Within r²SCAN, FeNiPt₃ intermetallic (C2/c, no. 15) is found to have a saturation magnetisation μ_0M_s of 0.88 T and a spin polarisation P(EF) of -53 %. Within r²SCAN+U, the niobium molybdenum oxide Nb₉MoO₂₅ (C2, no. 5) is found to have a saturation magnetisation μ_0M_s of 0.022 T and a spin polarisation P(EF) of 73 %.